First-principles data

1. Nb5C6 (P63/mcm): optB88-vdW (remark: doubtful: it includes the strain energy of another functional's geometry) formation energy -0.2 eV atom⁻¹
2. ReWSe4 (P-6m2), at p = 2 GPa: r2SCAN+rVV10 net magnetic moment μ 0.1 μ_B/atom
3. β-SnS (Cmcm), +1.2% [001] uniaxial strain: rev-vdW-DF2 a 4.063 Å, b lattice parameter 11.50 Å, c 4.151 Å, mass density 5.165 g/cm3, average nearest-neighbor distance ⟨d_NN⟩ 2.601 Å, smallest first-neighbour distance of sulfur 2.601 Å [observed: unstrained SnS (orthorhombic, Pnma): density 5.08 g/cm³]
4. RuCo2Si (Fm-3m), cell parameters taken from Co2FeSi: PBEsol net magnetic moment μ 0.8 μ_B/atom